Computed values

AM05 gives δ′-niobium nitride in P63/mmc, hexagonal (optimized from the NiAs prototype) a density of states at the Fermi level of 0.287 states/eV per atom, a mean Fermi velocity of 4.530 10⁵ m/s and an energy relative to the P63/mmc structure of 122.3 meV/atom.